Q: What does r2SCAN+rVV10 give for CrTi₃ZrN₅ (I4mm, tetragonal) (-0.8% (001) biaxial strain)?
A: The DOS within ~0.2 eV of E_F is 0.347 states/eV per atom, the spin polarization near E_F is -9.54 % and the maximum site-projected spin moment is 2.239 μ_B.

Task: estimate the DFT-PBEsol result for ThCr2Si2-type BaRu₂As₂ (-2.25% (001) biaxial strain).
Answer: DOS within ~0.2 eV of E_F 0.438 states/eV per atom

Task: estimate the DFT-PBE result for CsBiO₃ (Pm-3m, cubic) (remark: doubtful).
Answer: DOS within ~0.2 eV of E_F 0.575 states/eV per atom

Q: What does rSCAN give for CrB-type HfAl?
A: The DOS within ~0.2 eV of E_F is 0.518 states/eV per atom and the Fermi velocity averaged over the Fermi surface is 5.157 10⁵ m/s.

Task: estimate the WC result for Al₂Cu (C2/m, monoclinic).
Answer: DOS within ~0.2 eV of E_F 0.306 states/eV per atom

Q: What does optB86b-vdW give for V2Te3 (R-3) (-2% biaxial strain in the (0001) plane)?
A: The DOS within ~0.2 eV of E_F is 1.095 states/eV per atom, the spin polarization near E_F is 76.36 % and the maximum site-projected spin moment is 1.966 μ_B.

Q: What does DFT (LDA) give for CoNi2Cu2 (R3m) (at 10 GPa)?
A: The DOS within ~0.2 eV of E_F is 0.931 states/eV per atom, the spin polarization near E_F is -49.65 % and the maximum site-projected spin moment is 1.432 μ_B.

Q: What does RPBE give for Nb₂CSi (Pmc2₁, orthorhombic)?
A: The DOS within ~0.2 eV of E_F is 0.384 states/eV per atom.

Q: What does DFT-PBE give for AlSn (P3m1, trigonal)?
A: The DOS within ~0.2 eV of E_F is 0.508 states/eV per atom.

Q: What does DFT-PBE give for KTiOSe (Pmm2) (+1.5% biaxial strain in the (100) plane, other dimensions held)?
A: The DOS within ~0.2 eV of E_F is 0.504 states/eV per atom, the Fermi velocity averaged over the Fermi surface is 1.876 10⁵ m/s, the spin polarization near E_F is 97.39 % and the maximum site-projected spin moment is 0.814 μ_B.

Q: What does DFT-PBEsol give for CSi₅ (P3m1, trigonal)?
A: The DOS within ~0.2 eV of E_F is 0.141 states/eV per atom, the G_Hill is 55.73 GPa, the polycrystalline Young's modulus (Hill) is 141.3 GPa, the single-crystal elastic constant C11 is 153.2 GPa, the single-crystal elastic constant C12 is 52.83 GPa and the single-crystal elastic constant C13 is 67.02 GPa.

Task: estimate the DFT-PBE result for PdWS₃Se (P3m1, trigonal) (pressure: 3 GPa).
Answer: DOS within ~0.2 eV of E_F 0.292 states/eV per atom